DFT results

Calculations on one Pb atom on free-standing monolayer h-BN with a 21.8° tilt boundary of pentagons and heptagons, with B-B bonds (where it lands from above, in a periodic sheet of 96 atoms) with HSE06+rVV10 on r2SCAN+rVV10 geometries (remark: the cell has a second, opposite boundary) yield a HOMO energy relative to the vacuum level on the atom's side of -4.08 eV and an absolute LUMO level on the vacuum scale, atom side of -2.54 eV.

With r2SCAN+rVV10, we obtain for isolated Cu atom on defective free-standing ML 1H-MoTe2 (one V_Te, upper Te sublayer) (where it lands from above, in a periodic sheet of 62 atoms) a HOMO energy relative to the vacuum level on the atom's side of -4.75 eV and an absolute LUMO level on the vacuum scale, atom side of -4.31 eV.

Calculations on Ag/1T-HfSe2 monolayer with one upper-face Se monovacancy (one Ag atom, no substrate) (where it lands from above, in a periodic sheet of 47 atoms) with HSE06+rVV10 on r2SCAN+rVV10 geometries (remark: the spin state depends on the k-mesh) yield a HOMO energy relative to the vacuum level on the atom's side of -4.96 eV and an absolute LUMO level on the vacuum scale, atom side of -4.67 eV.

Calculations on single Sn atom on free-standing monolayer 1H-WS2 with one S of the top layer substituted by O (where it lands from above, in a periodic sheet of 81 atoms) with HSE06+rVV10 on r2SCAN+rVV10 geometries yield a HOMO energy relative to the vacuum level on the atom's side of -4.40 eV and an absolute LUMO level on the vacuum scale, atom side of -3.85 eV.

Calculations on Cd (single atom) / free-standing pristine hexagonal SiO2 bilayer (where it lands, in a periodic sheet of 84 atoms) with HSE06+rVV10 on r2SCAN+rVV10 geometries yield a HOMO energy relative to the vacuum level on the atom's side of -5.84 eV and an absolute LUMO level on the vacuum scale, atom side of -2.30 eV.

With HSE06+rVV10 on r2SCAN+rVV10 geometries, we obtain for single Ni atom on freestanding pristine monolayer 1T-HfS2 (where it lands, in a periodic sheet of 48 atoms) a HOMO energy relative to the vacuum level on the atom's side of -6.56 eV and an absolute LUMO level on the vacuum scale, atom side of -4.86 eV.

With HSE06+rVV10 on r2SCAN+rVV10 geometries, we obtain for one In atom on free-standing monolayer 1H-WSe2 with one Se vacancy in the upper face (where it lands from above, in a periodic sheet of 80 atoms) a HOMO energy relative to the vacuum level on the atom's side of -4.94 eV and an absolute LUMO level on the vacuum scale, atom side of -3.95 eV.

Calculations on one indium atom on an unsupported 1T-PtSe2 monolayer with two selenium vacancies, one on each side, at the closest possible distance (where it lands, in a periodic sheet of 46 atoms) with HSE06+rVV10 on r2SCAN+rVV10 geometries yield a HOMO energy relative to the vacuum level on the atom's side of -5.56 eV and an absolute LUMO level on the vacuum scale, atom side of -4.57 eV.

Calculations on one Zr atom on free-standing monolayer 1H-WS2 with one S vacancy in the upper face (where it lands from above, in a periodic sheet of 80 atoms) with HSE06+rVV10 on r2SCAN+rVV10 geometries yield a HOMO energy relative to the vacuum level on the atom's side of -5.57 eV and an absolute LUMO level on the vacuum scale, atom side of -3.47 eV.

With r2SCAN+rVV10, we obtain for one vanadium atom on free-standing monolayer 1H-WS2 with a vacancy of one tungsten and all its six sulfur neighbours (where it lands, in a periodic sheet of 74 atoms) a HOMO energy relative to the vacuum level on the atom's side of -5.73 eV and an absolute LUMO level on the vacuum scale, atom side of -5.46 eV.

With HSE06+rVV10 on r2SCAN+rVV10 geometries, we obtain for one palladium atom on an unsupported 1T-PtS2 monolayer with two sulfur vacancies, one on each side, at the closest possible distance (where it lands, in a periodic sheet of 46 atoms) a HOMO energy relative to the vacuum level on the atom's side of -6.17 eV and an absolute LUMO level on the vacuum scale, atom side of -4.79 eV.

With HSE06+rVV10 on r2SCAN+rVV10 geometries, we obtain for one Zn atom on a free-standing 1H-WSe2 monolayer with a top-bottom Se vacancy pair at the closest possible separation (where it lands, in a periodic sheet of 79 atoms) a HOMO energy relative to the vacuum level on the atom's side of -4.99 eV and an absolute LUMO level on the vacuum scale, atom side of -4.14 eV.

With r2SCAN+rVV10, we obtain for Pd single atom + 2 V_Se2 (adjacent columns) in free-standing 1H-MoSe2 monolayer (where it lands, in a periodic sheet of 77 atoms) a HOMO energy relative to the vacuum level on the atom's side of -5.33 eV and an absolute LUMO level on the vacuum scale, atom side of -4.80 eV.

With HSE06+rVV10 on r2SCAN+rVV10 geometries, we obtain for one Sn atom on free-standing pristine monolayer 1T-ZrS2 (where it lands, in a periodic sheet of 48 atoms) (remark: the spin state depends on the k-mesh) a HOMO energy relative to the vacuum level on the atom's side of -4.87 eV and an absolute LUMO level on the vacuum scale, atom side of -4.59 eV.

Calculations on Li/1T-PtS2 monolayer with one upper-face S monovacancy (one Li atom, no substrate) (where it lands from above, in a periodic sheet of 47 atoms) with r2SCAN+rVV10 yield a HOMO energy relative to the vacuum level on the atom's side of -5.18 eV and an absolute LUMO level on the vacuum scale, atom side of -4.69 eV.

Calculations on Ru (single atom) / free-standing 1L h-BN with one V_N (where it lands from above, in a periodic sheet of 71 atoms) with r2SCAN+rVV10 yield a HOMO energy relative to the vacuum level on the atom's side of -4.53 eV and an absolute LUMO level on the vacuum scale, atom side of -3.46 eV.

Calculations on Sr/1T-SnS2 monolayer with one upper-face S monovacancy (one Sr atom, no substrate) (where it lands from above, in a periodic sheet of 47 atoms) with r2SCAN+rVV10 yield a HOMO energy relative to the vacuum level on the atom's side of -5.12 eV and an absolute LUMO level on the vacuum scale, atom side of -4.17 eV.

Calculations on free-standing monolayer 1H-MoS2 with Re in place of one Mo (in a periodic sheet of 81 atoms) with r2SCAN+rVV10 (remark: the spin state depends on the k-mesh) yield a HOMO level (vacuum level = 0) of -4.59 eV and an E_LUMO vs. vacuum of -4.41 eV.

Calculations on one Ga atom on free-standing monolayer 1T-ZrS2 with one S vacancy in the upper face (where it lands from above, in a periodic sheet of 47 atoms) with r2SCAN+rVV10 (remark: the spin state depends on the k-mesh) yield a HOMO energy relative to the vacuum level on the atom's side of -5.18 eV and an absolute LUMO level on the vacuum scale, atom side of -5.09 eV.

Calculations on one Ta atom on free-standing monolayer 1H-MoS2 with O in place of both S atoms of one column (where it lands, in a periodic sheet of 81 atoms) with r2SCAN+rVV10 yield a HOMO energy relative to the vacuum level on the atom's side of -4.69 eV and an absolute LUMO level on the vacuum scale, atom side of -4.30 eV.

Calculations on Cs/1T-PtSe2 monolayer with one upper-face Se monovacancy (one Cs atom, no substrate) (where it lands from above, in a periodic sheet of 47 atoms) with r2SCAN+rVV10 yield a HOMO energy relative to the vacuum level on the atom's side of -4.21 eV and an absolute LUMO level on the vacuum scale, atom side of -3.86 eV.

With HSE06+rVV10 on r2SCAN+rVV10 geometries, we obtain for Au adatom on free-standing 1H-MoSe2 monolayer with a Mo monovacancy (where it lands, in a periodic sheet of 80 atoms) a HOMO energy relative to the vacuum level on the atom's side of -5.29 eV and an absolute LUMO level on the vacuum scale, atom side of -4.44 eV.

With r2SCAN+rVV10, we obtain for single W atom on free-standing ML 1H-MoS2 with an in-plane S divacancy, both vacancies in the top face at adjacent sites (where it lands from above, in a periodic sheet of 79 atoms) a HOMO energy relative to the vacuum level on the atom's side of -5.35 eV and an absolute LUMO level on the vacuum scale, atom side of -4.65 eV.

Calculations on single Cu atom on free-standing ML 1H-WS2 with an in-plane S divacancy, both vacancies in the top face at adjacent sites (where it lands from above, in a periodic sheet of 79 atoms) with r2SCAN+rVV10 yield a HOMO energy relative to the vacuum level on the atom's side of -4.93 eV and an absolute LUMO level on the vacuum scale, atom side of -4.58 eV.